We ran DFT-PBEsol on a Ta substitutional on Hf (Ta_{Hf}) in intermetallic Hf2ZrIr9 (P4/mmm) (1 out of 4) and found that its substitution energy is 0.19 eV.

When a Mn substitutional on Nb (Mn_{Nb}) in intermetallic NbIr (P4/mmm) (1 out of 16) is calculated with DFT (LDA) (remark: doubtful: it includes the strain energy of another functional's geometry), the substitution energy is 0.53 eV.

When a neutral Sb self-interstitial (Sb_{i}) in Gd5Sb3 (gadolinium antimonide) (P63/mcm) (in the gadolinium-rich limit, using a cell of 32 atoms) is calculated with MACE-MPA-0 (machine-learned potential), the formation energy is 1.00 eV.

We ran r²SCAN+rVV10 on Pb substituting for Ga (site 1 of 2) in In3Ga2AlN6 (R3) (1 in 4) and found that its substitution energy is 2.78 eV.

When a neutral missing In atom (v_{In}) (next to 3 Ag, 3 Au and 6 In) in intermetallic Au5Ag4In3 (Cm) (36 atoms/cell) is calculated with hybrid DFT (HSE06) (remark: doubtful: a label or description may not fit the structure that was computed), the density of states within about 0.4 eV of the Fermi level is 0.236 states/eV per atom.

We ran r²SCAN-L on a Bi substitutional on Sc (Bi_{Sc}) in rock-salt scandium monoselenide (1 out of 16) and found that its density of states within about 0.4 eV of the Fermi level is 0.697 states/eV per atom.

When Mn7CrCo (Fmm2) is calculated with hybrid DFT (HSE06), the calculated band gap is 0.00 eV.

We ran MACE-MPA-0 (machine-learned potential) on intermetallic FeNi6(100) (I4/mmm) (3.7 Å thick film) and found that its surface energy is 2.39 J/m2.

When a neutral As vacancy (site 6 of 8) in In3Ga5As8 (R3m) (48-atom cell, from the pure elements) is calculated with DFT-PBEsol (remark: doubtful: the cells may differ in a second way, such as a distortion that only some of them made, so their differences needn't come from the stated change), the formation energy is 3.02 eV.

When S substituting for P in Rb2K2HgP2 (R-3m) (1 in 8) is calculated with DFT (r2SCAN), the substitution energy is -0.67 eV.

When a (100)-oriented film of intermetallic BaZn2InSn (~9 Å thick, indexed on the ordered crystal's axes, outermost In replaced by Tl) is calculated with DFT-PBEsol, the mean distance to the nearest neighbour is 2.871 Å, the height between the outermost atoms is 7.346 Å and the distance from a replaced site to the nearest atom of the rest of the film is 2.859 Å.

When a Pb substitutional on Sb (Pb_{Sb}) (site 2 of 3) in Ge2BiSb3Te8 (Cm) (1 out of 9) is calculated with rVV10, the calculated gap between filled and empty levels is 0.000 eV.